compound, symmetry, system, functional, remark, result
ZrTl2Br6, R-3, -, rVV10, -, hole conductivity effective mass (directional harmonic mean) 1.303 mₑ
Y2CI2, P-3m1, -, r²SCAN+rVV10, -, hole conductivity effective mass (directional harmonic mean) 0.491 mₑ
Zn3BeSe2S2, Cmm2, -, DFT (r2SCAN), -, "hole conductivity effective mass (directional harmonic mean) 0.447 mₑ; VRH shear modulus G 38.00 GPa; Young's modulus (Voigt–Reuss–Hill average) 97.54 GPa; E_mix (ref. BeZn3Se4 and BeZn3S4, both P-43m) 10.95 meV/atom; isotropic Poisson ratio (VRH) 0.284; longitudinal sound velocity v_l (polycrystalline) 5.283 km s⁻¹"
Ca3BaSb2O, I4mm, -, DFT (LDA), -, hole conductivity effective mass (directional harmonic mean) 0.181 mₑ; VRH shear modulus G 28.16 GPa; Young's modulus (Voigt–Reuss–Hill average) 70.16 GPa; elastic stiffness constant C11 100.4 GPa; elastic stiffness constant C12 33.45 GPa; elastic stiffness constant C13 28.06 GPa
Sr5Ba3S8, Amm2, -, DFT (r2SCAN), -, "hole conductivity effective mass (directional harmonic mean) 0.521 mₑ; E_mix (ref. BaS and SrS, both P63/mmc) 22.86 meV/atom"
CsRbLa2O4, P-6m2, -, r²SCAN+D4, -, hole conductivity effective mass (directional harmonic mean) 1.625 mₑ
Au2N4TeSe, P1, -, r²SCAN+D3(BJ), doubtful, hole conductivity effective mass (directional harmonic mean) 1.609 mₑ
SnZnPSb, Cc, -, DFT (r2SCAN), -, hole conductivity effective mass (directional harmonic mean) 0.101 mₑ
CaSn3GeO9, C2, -, DFT-PBEsol, doubtful, hole conductivity effective mass (directional harmonic mean) 4.325 mₑ
SnHfGe2O8, Imm2, -, DFT-PBEsol, -, hole conductivity effective mass (directional harmonic mean) 1.571 mₑ; VRH shear modulus G 97.92 GPa; Young's modulus (Voigt–Reuss–Hill average) 253.8 GPa; isotropic Poisson ratio (VRH) 0.296; longitudinal sound velocity v_l (polycrystalline) 6.837 km s⁻¹
CdPb3SSe3, Cm, -, DFT (LDA), -, hole conductivity effective mass (directional harmonic mean) 0.242 mₑ
Al5As3Sb2, R3m, -, r²SCAN+SOC, -, hole conductivity effective mass (directional harmonic mean) 0.229 mₑ
Ga2Ag2STe3, C2, -, DFT-PBEsol, -, hole conductivity effective mass (directional harmonic mean) 0.127 mₑ; VRH shear modulus G 18.46 GPa; Young's modulus (Voigt–Reuss–Hill average) 49.58 GPa; isotropic Poisson ratio (VRH) 0.343; longitudinal sound velocity v_l (polycrystalline) 3.632 km s⁻¹; transverse sound velocity v_t of the polycrystalline aggregate 1.776 km s⁻¹
CdI2, R-3m, "atomically thin sheet, 1-layer", r²SCAN+D3(BJ)-ATM, -, hole conductivity effective mass (directional harmonic mean) 0.867 mₑ
NbYO4, P2/c, -, DFT-PBEsol, -, hole conductivity effective mass (directional harmonic mean) 1.721 mₑ; VRH shear modulus G 69.53 GPa; Young's modulus (Voigt–Reuss–Hill average) 182.3 GPa; isotropic Poisson ratio (VRH) 0.311; longitudinal sound velocity v_l (polycrystalline) 6.694 km s⁻¹
MgBa2AsSb, Cmc2_1, -, SG4, -, hole conductivity effective mass (directional harmonic mean) 0.296 mₑ
InAlSe2, Pmn21, -, AM05, -, hole conductivity effective mass (directional harmonic mean) 0.438 mₑ
YTlSSe, P63mc, -, DFT (r2SCAN), -, hole conductivity effective mass (directional harmonic mean) 0.335 mₑ
CuSO4, P2_1/m, "atomically thin sheet, 2-layer-thick film", r²SCAN+D3(BJ), not the ground state; doubtful, hole conductivity effective mass (directional harmonic mean) 3.291 mₑ
Ga5P3As2, Imm2, -, TASK, -, hole conductivity effective mass (directional harmonic mean) 0.231 mₑ
MnTiHfMg3N6, C2, -, WC, -, hole conductivity effective mass (directional harmonic mean) 0.512 mₑ; highest spin moment of any atom 2.756 μB
Ga2Y2ICl7, P1, -, rVV10, -, "hole conductivity effective mass (directional harmonic mean) 0.789 mₑ; VRH shear modulus G 5.38 GPa; Young's modulus (Voigt–Reuss–Hill average) 14.22 GPa; highest Gamma-point phonon wavenumber of the calculated cell 270.3 cm⁻¹; E_mix (ref. YGaI4 and YGaCl4, both C2/m) 10.22 meV/atom; isotropic Poisson ratio (VRH) 0.321"
Sn3SiO8, Immm, -, hybrid DFT (HSE06), -, hole conductivity effective mass (directional harmonic mean) 1.392 mₑ
ZrSe2, P6_3mc, "atomically thin sheet, 1-layer", LDA (VWN), -, hole conductivity effective mass (directional harmonic mean) 0.165 mₑ
Mg4TeS3, Amm2, -, DFT (r2SCAN), -, hole conductivity effective mass (directional harmonic mean) 0.587 mₑ
MoCo2Si3, R3m, -, DFT (r2SCAN), -, hole conductivity effective mass (directional harmonic mean) 0.898 mₑ
In3AlSe10, P1, -, r²SCAN+D3(BJ), -, "hole conductivity effective mass (directional harmonic mean) 1.279 mₑ; E_mix (ref. In2Se5 and Al2Se5, both Cc) 7.874 meV/atom"
HfZn2SiO6, R3, -, AK13, -, hole conductivity effective mass (directional harmonic mean) 3.005 mₑ
Ti2Fe3Sb2, R3m, -, r²SCAN+rVV10, -, hole conductivity effective mass (directional harmonic mean) 0.795 mₑ
BaSbSe2F, P21/c, "sheet, 1 layer", HSE12+SOC, doubtful, hole conductivity effective mass (directional harmonic mean) 0.988 mₑ
HgMg2CdS3Se, Amm2, -, DFT (r2SCAN), -, "hole conductivity effective mass (directional harmonic mean) 0.468 mₑ; E_mix (ref. CdHg3S3Se and CdMg3S3Se, both Amm2) 6.671 meV/atom"
CaSiO3, Cmcm, -, WC, -, hole conductivity effective mass (directional harmonic mean) 1.103 mₑ